Task: estimate the DFT-r2SCAN result for interstitial Ge in the core of the full 60° dislocation of silicon (Fd-3m, no. 227) (Burgers vector 1/2⟨110⟩, line along ⟨110⟩, glide plane (111), core structure: glide set, with a 5/7 ring and its core atoms paired along the line, one defect per 15.4 Å of line).
Answer: distance from Ge to its nearest atom (at the core, charge 0) 2.39 Å, Löwdin charge of Ge (at the core, charge 0) -0.13 e, distance of its best site from the core's centre (charge 0) 1.3 Å and excess Voronoi volume of its best site in the clean core (charge 0) 2.4 %